Simulation summary

When the gas-phase oxidative addition Rh(Me-amd)(CO)2 + N2H4 → Rh(Me-amd)(NH2)2(CO)2 (Me-amd: N,N'-dimethylacetamidinate) is calculated with ωB97X-D3(BJ), the distance between the formerly bonded N atoms in the product is 2.86 Å, the Mayer bond order between the formerly bonded N atoms in the product is 0.00, the Rh-N distance in the product (new bond) is 2.04 Å and the Hirshfeld charge on Rh in the product is 0.48 e.